Simulation summary

rhombohedral CaTi(SO4)3 [R3c]; r2SCAN; average on-site IFC (Ca): 148 N/m; average on-site IFC (Ti): 361 N/m; average on-site IFC (S): 1229 N/m; average on-site IFC (O): 373 N/m
spinel copper thiochromite; r2SCAN; average on-site IFC (Cu): 99 N/m; average on-site IFC (Cr): 159 N/m; average on-site IFC (S): 149 N/m
rhombohedral ZnF3 [R-3c]; r2SCAN; average on-site IFC (Zn): 251 N/m; average on-site IFC (F): 92 N/m
Heusler Co2MnSb [Fm-3m]; r2SCAN; average on-site IFC (Co): 150 N/m; average on-site IFC (Mn): 140 N/m; average on-site IFC (Sb): 211 N/m